## cubic tin(IV) sulfide (Fd-3m), -3.6% [001] uniaxial strain, lateral dimensions fixed
HSE results
mean distance to the nearest neighbour: 2.530 Å
shortest distance from Sn to its first shell of neighbours: 2.530 Å
longest distance from Sn to its first shell of neighbours: 2.564 Å

## LiNbO2 (P63/mmc), +2% biaxial strain in the (10-10) plane
SOGGA results
calculated band gap: 1.5 eV

## tetragonal InAuSb2 (P-4m2), lattice parameters set to InGaSb2 values
HSE results
density of states within about 0.2 eV of the Fermi level: 0.467 states/eV per atom

## In2TeSSe (Cc)
GGA-PBEsol results
bulk modulus: 15 GPa